Computed values

amorphous ternary oxide containing indium and gallium in a mole ratio of 1 to 5, Ga atom (with a share of the trapped electrons; neighbours O at 1.86, 1.89 and 1.90 Å; nearest metal In at 2.62 Å; 4.11 Å from the defect) at interstitial H (charge -1; as a hydroxyl; nearest metals Ga at 2.3 Å, Ga at 2.7 Å, Ga at 2.7 Å, Ga at 2.7 Å and In at 2.8 Å)
functional: LAK on r²SCAN geometries
remark: such values missed their lab check; a learned potential made the glass; metals trap two of the electrons, and in HSE06 such forms are almost never as stable as charge +1; includes a lasting rearrangement of the glass
⁷¹Ga QCC (C_Q): 13.2 MHz
EFG tensor asymmetry: 0.71

amorphous ternary oxide containing gallium and zinc in a mole ratio of 5 to 1, Ga atom (bonded to 4 O; to 5 O without the defect; 3.18 Å from the defect) at an O vacancy holding two H (charge +2; as one H on metal and a hydroxyl; the missing O was bonded to 3 Ga; nearest metals Ga at 1.6 Å, Ga at 2.6 Å, Ga at 3.0 Å, Ga at 3.3 Å and Ga at 3.3 Å)
functional: LAK on r²SCAN geometries
remark: such values missed their lab check; a learned potential made the glass
⁷¹Ga QCC (C_Q): -19.1 MHz

amorphous ternary oxide containing indium and gallium in a mole ratio of 1 to 2, Ga atom (bonded to 5 O; 3.40 Å from the defect) at an O vacancy (charge 0; the missing O was bonded to 2 In and 1 Ga; nearest metals Ga at 1.5 Å, In at 1.8 Å, In at 2.3 Å, Ga at 3.4 Å and Ga at 3.4 Å)
functional: r2SCAN
remark: such values missed their lab check; a learned potential made the glass
⁷¹Ga QCC (C_Q): 26.8 MHz
EFG tensor asymmetry: 0.74

Ga2O3 in the amorphous phase, Ga atom (bonded to 5 O at 1.89 to 2.16 Å) (the lower in coupling of 2 such), pristine, quenched model 6
functional: HSE06 on r²SCAN geometries
remark: such values missed their lab check; a learned potential made the glass
⁷¹Ga QCC (C_Q): -18.0 MHz

amorphous In-Ga-Zn oxide (In:Ga:Zn = 1:4:1), Ga atom (bonded to 4 O; 2.15 Å from the defect) at an O vacancy (charge +2; the missing O was bonded to 2 Ga and 1 Zn; nearest metals Ga at 2.2 Å, Zn at 2.5 Å, Ga at 2.9 Å, Ga at 3.0 Å and Ga at 3.2 Å)
functional: HSE06 on r²SCAN geometries
remark: such values missed their lab check; a learned potential made the glass; includes a lasting rearrangement of the glass
⁷¹Ga QCC (C_Q): 19.4 MHz

amorphous ternary oxide containing gallium and zinc in a mole ratio of 2 to 1, Ga atom (bonded to 4 O; 2.86 Å from the defect) at interstitial H (charge -1; as a hydroxyl; nearest metals Ga at 2.3 Å, Zn at 2.5 Å, Ga at 2.7 Å, Zn at 2.8 Å and Ga at 2.9 Å)
functional: HSE06 on r²SCAN geometries
remark: such values missed their lab check; a learned potential made the glass; metals trap two of the electrons
⁷¹Ga QCC (C_Q): 14.8 MHz

InGaZnO4 in the amorphous phase, Ga atom (bonded to 4 O; 2.71 Å from the defect) at an O vacancy (charge +2; the missing O was bonded to 1 In and 2 Zn; nearest metals Zn at 2.0 Å, In at 2.2 Å, Zn at 2.4 Å, Ga at 2.7 Å and Ga at 2.7 Å)
functional: LAK on r²SCAN geometries
remark: such values missed their lab check; a learned potential made the glass
⁷¹Ga QCC (C_Q): 25.8 MHz

a-In–Ga–Zn–O with cation ratio In:Ga:Zn = 3:2:1, Ga atom (bonded to 4 O; 3.21 Å from the defect) at an O vacancy holding one H (charge +1; as H on metal; the missing O was bonded to 1 In, 1 Ga and 1 Zn; nearest metals Ga at 1.8 Å, Zn at 1.9 Å, In at 2.3 Å, Ga at 3.2 Å and Ga at 3.5 Å)
functional: r2SCAN
remark: such values missed their lab check; a learned potential made the glass; the sign means little, as η is near 1
⁷¹Ga QCC (C_Q): 18.4 MHz
EFG tensor asymmetry: 0.93